Computed values

formula, symmetry, theory, "highest direction-averaged electron power factor (PF), modelled by a fit to full matrix elements [μW/(cm K²)]"
RbRhTe2 (rubidium rhodium telluride), "P63/mmc, hexagonal", "a model fitted to full electron-phonon transport (PBEsol, on bands fitted to HSE06's, with spin-orbit coupling)", 72